Calculated properties

Within r2SCAN meta-GGA, diffusion of the F interstitial or interstitialcy along the Σ5 (310)[001] symmetric tilt grain boundary in rock-salt TiN (remark: not checked against measurements) is found to have a defect segregation energy with respect to bulk TiN (negative = bound) of -5.39 eV.